RPBE//r2SCAN+rVV10 run on HfF₄ (amorphous), reaction Hf* + F* + HCOOH(g) → Hf(HCOO)* + HF(g) at a top Hf atom (originally bonded to 6 F), 1.39 nm² cell (remark: not checked against measurements; one site of one small amorphous model) finished: reaction energy of the ligand's uptake = 0.22 eV
r2SCAN+rVV10 run on bare amorphous Al2O3, reaction Al* + Hacac(g) → Al(acac)* + H* (on O) at a top Al atom (originally bonded to 3 O), 1.11 nm² cell (remark: not checked against measurements; one patch of a glass that a learned potential made) finished: reaction energy of the ligand's uptake = -3.17 eV
RPBE//r2SCAN+rVV10 run on bare m-ZrO₂(-111) surface, reaction Zr(HCOO)3* + HCOOH(g) → Zr(HCOO)4* + H* (on O) at a top Zr atom (originally bonded to 6 O), 1.33 nm² cell (remark: not checked against measurements; a state may be metastable) finished: reaction energy of the ligand's uptake = -0.17 eV
r2SCAN+rVV10 run on α-AlF3(01-12) at its fivefold site, reaction Al(C2H5)2* + F* + C2H6(g) → Al(C2H5)3* + HF(g) at a top Al atom (originally bonded to 5 F), 1.92 nm² cell (remark: not checked against measurements; a state may be metastable) finished: reaction energy of the ligand's uptake = 2.67 eV
RPBE//r2SCAN+rVV10 run on (01-12) surface of GaF₃ with one extra GaF₃ unit, reaction Ga* + F* + Hhfac(g) → Ga(hfac)* + HF(g) at the added Ga atom (originally bonded to 6 F), 2.01 nm² cell (remark: not checked against measurements) finished: reaction energy of the ligand's uptake = 0.12 eV
ωB97M-V//r2SCAN+rVV10 run on clean SnO₂(110) (rutile), reaction Sn* + Hacac(g) → Sn(acac)* + H* (on O) at a top Sn atom (originally bonded to 5 O), 1.29 nm² cell (remark: not checked against measurements; sensitive to the slab's thickness) finished: reaction energy of the ligand's uptake = -3.46 eV
r2SCAN+rVV10 run on β-ZrF4(100), reaction Zr(C2H5)3* + F* + C2H6(g) → Zr(C2H5)4* + HF(g) at a top Zr atom (originally bonded to 6 F), 1.54 nm² cell (remark: not checked against measurements) finished: reaction energy of the ligand's uptake = 4.07 eV
ωB97M-V//r2SCAN+rVV10 run on NiCl2(10-14), reaction Ni* + Cl* + Hacac(g) → Ni(acac)* + HCl(g) at a top Ni atom (originally bonded to 5 Cl), 1.44 nm² cell (remark: not checked against measurements) finished: reaction energy of the ligand's uptake = 0.07 eV
r2SCAN+rVV10 run on (0001) facet of LaF₃, reaction La* + F* + HBr(g) → LaBr* + HF(g) at a top La atom (originally bonded to 9 F), 1.33 nm² cell (remark: not checked against measurements) finished: reaction energy of the ligand's uptake = -0.23 eV
RPBE//r2SCAN+rVV10 run on (100) facet of AgCl, reaction Ag* + Cl* + Hacac(g) → Ag(acac)* + HCl(g) at a top Ag atom (originally bonded to 4 Cl), 1.81 nm² cell (remark: not checked against measurements; the whole slab distorted, so it may not be the real surface) finished: reaction energy of the ligand's uptake = 1.57 eV
rev-vdW-DF2//r2SCAN+rVV10 run on m-HfO₂(-111) fluorinated to 18.3 F per nm², reaction Hf(NH2)* + F* + NH3(g) → Hf(NH2)2* + HF(g) at a top Hf atom (originally bonded to already come out onto the surface, 6.3 Å from its site, and has 6 F), in a rebuilt form of the surface, 1.31 nm² cell (remark: not checked against measurements; the surface has many rebuilt forms, and lower ones may exist; the surface is metastable, as it has a lower form) finished: reaction energy of the ligand's uptake = 0.94 eV
rev-vdW-DF2//r2SCAN+rVV10 run on CuCl2(001), reaction Cu(NMe3)* + NMe3(g) → Cu(NMe3)2* at a top Cu atom (originally bonded to 4 Cl), 1.67 nm² cell (remark: not checked against measurements; a lower magnetic state may exist; a state may be metastable; its electronic state is in doubt) finished: reaction energy of the ligand's uptake = -0.29 eV
RPBE//r2SCAN+rVV10 run on ScF3(100) at its fivefold site, reaction Sc(acac)* + F* + Sn(acac)2(g) → Sc(acac)2* + SnF(acac)(g) at a top Sc atom (originally bonded to 5 F), 1.62 nm² cell (remark: not checked against measurements; a state may be metastable; crowded by its periodic images) finished: reaction energy of the ligand's uptake = 1.17 eV
r2SCAN+rVV10 run on ZnF2(110) with one added ZnF2 unit, reaction Zn(acac)* + F* + Sn(acac)2(g) → Zn(acac)2* + SnF(acac)(g) at the added Zn atom (originally bonded to 5 F), 1.65 nm² cell (remark: not checked against measurements) finished: reaction energy of the ligand's uptake = -0.74 eV
rev-vdW-DF2//r2SCAN+rVV10 run on (111) facet of BaF₂, reaction Ba* + F* + Sn(acac)2(g) → Ba(acac)* + SnF(acac)(g) at a top Ba atom (originally bonded to 7 F), 1.48 nm² cell (remark: not checked against measurements) finished: reaction energy of the ligand's uptake = 0.12 eV
ωB97M-V//r2SCAN+rVV10 run on HfOF₂ (amorphous), reaction HfCl3* + F* + HCl(g) → HfCl4* + HF(g) at a top Hf atom (originally bonded to 6 F), 1.39 nm² cell (remark: not checked against measurements; a state may be metastable; one site of one small amorphous model) finished: reaction energy of the ligand's uptake = 0.61 eV